Q: What does r2SCAN give for cubic GaRh2Mg3 [Fd-3m]?
A: The colour CIELAB (L*) is 79, the colour CIELAB (a*) is 3, the colour CIELAB (b*) is -4 and the colour CIELAB (C*) is 5.

Q: What does r2SCAN give for SrPd2AsP [I4/mmm]?
A: The colour CIELAB (L*) is 73, the colour CIELAB (a*) is -1, the colour CIELAB (b*) is 11 and the colour CIELAB (C*) is 11.

Q: What does r2SCAN give for hexagonal Al3CoZr2 [P6_3/mmc]?
A: The colour CIELAB (L*) is 78, the colour CIELAB (a*) is -1, the colour CIELAB (b*) is 3 and the colour CIELAB (C*) is 3.

Q: What does r2SCAN give for ScPd5Ge [P4/mmm]?
A: The colour CIELAB (L*) is 82, the colour CIELAB (a*) is -3, the colour CIELAB (b*) is 1 and the colour CIELAB (C*) is 3.

Task: estimate the r2SCAN result for cubic FeMnTaHf [F-43m].
Answer: colour CIELAB (L*) 79, colour CIELAB (a*) -2, colour CIELAB (b*) -1 and colour CIELAB (C*) 2

Q: What does r2SCAN give for orthorhombic AlScSi [Cmcm]?
A: The colour CIELAB (L*) is 79, the colour CIELAB (a*) is -1, the colour CIELAB (b*) is 3 and the colour CIELAB (C*) is 4.

Task: estimate the r2SCAN result for cubic ZnAuPdSc [F-43m].
Answer: colour CIELAB (L*) 74, colour CIELAB (a*) 26, colour CIELAB (b*) 14 and colour CIELAB (C*) 30

Task: estimate the r2SCAN result for rhombohedral MnSbS2 [R-3m].
Answer: colour CIELAB (L*) 76, colour CIELAB (a*) 1, colour CIELAB (b*) 4 and colour CIELAB (C*) 4

Q: What does r2SCAN give for cubic AlGaRhCo [F-43m]?
A: The colour CIELAB (L*) is 77, the colour CIELAB (a*) is 0.00, the colour CIELAB (b*) is 6 and the colour CIELAB (C*) is 6.

Task: estimate the r2SCAN result for hexagonal InAuSc [P-62c].
Answer: colour CIELAB (L*) 80, colour CIELAB (a*) -3, colour CIELAB (b*) 10 and colour CIELAB (C*) 10

Task: estimate the r2SCAN result for monoclinic Hf2Sc2C3 [C2/m].
Answer: colour CIELAB (L*) 69, colour CIELAB (a*) 0.00, colour CIELAB (b*) 5 and colour CIELAB (C*) 5

Task: estimate the r2SCAN result for orthorhombic ordered Ba0.5Ca0.5Pd [Amm2].
Answer: colour CIELAB (L*) 72, colour CIELAB (a*) -1, colour CIELAB (b*) 1 and colour CIELAB (C*) 1